Calculated properties

## P4mm BaTiO3(110) on Pm-3m BaSnO3(110), fit 2
r2SCAN+rVV10 results
interfacial work of separation: 3.05 J m⁻²
minimum distance across the interface d_min: 1.95 Å
interface dipole potential step ΔV: -0.451 eV